DFT results

## Ti₂CTe₂ (space group I4/mmm), ultrathin sheet, 2 layers
DFT-LDA results
E_vac − E_F: 4.80 eV

## HfTiN₂Cl₂ (space group P2₁/m)
LDA+U results
computed bandgap energy: 1.26 eV